Computed values

We ran PBEsol on AlGaN<sub>2</sub> [Pmn2<sub>1</sub>] and found that its d<sub>max</sub> from N to its first coordination shell is 1.956 Å. We ran LDA on Sc3In2N5 [Immm] (at 10 GPa) and found that its d<sub>max</sub> from N to its first coordination shell is 2.268 Å and its change in cell volume is -4.214 %. When Hf2TiCN2 [Imm2] (+0.75% biaxial strain in the (001) plane) is calculated with r2SCAN, the d<sub>max</sub> from N to its first coordination shell is 2.272 Å and the lattice strain Δd/d<sub>0</sub> of the (001) planes is -0.409 %. When VWN2 [Imm2] (+1% biaxial strain in the (010) plane) is calculated with PBEsol, the d<sub>max</sub> from N to its first coordination shell is 2.131 Å and the lattice strain Δd/d<sub>0</sub> of the (010) planes is -0.463 %. When Ti<sub>2</sub>CN [Pmmn] (+1.6% uniaxial strain along [010]) is calculated with r2SCAN, the d<sub>max</sub> from N to its first coordination shell is 2.173 Å and the strain averaged over the two transverse directions is -0.285 %. We ran PBE on GeSiN2O [Cm] (-1% biaxial strain in the (001) plane) and found that its d<sub>max</sub> from N to its first coordination shell is 1.856 Å and its lattice strain Δd/d<sub>0</sub> of the (001) planes is 0.569 %. We ran PBE on Zr<sub>7</sub>C<sub>3</sub>N<sub>4</sub> [C2/m] (+1.6% biaxial strain in the (001) plane) and found that its d<sub>max</sub> from N to its first coordination shell is 2.384 Å and its lattice strain Δd/d<sub>0</sub> of the (001) planes is -0.881 %. We ran PBE on Sn<sub>3</sub>GeSi<sub>2</sub>N<sub>8</sub> [Pm] (+0.75% uniaxial strain along [010]) and found that its d<sub>max</sub> from N to its first coordination shell is 2.086 Å and its strain averaged over the two transverse directions is -0.127 %.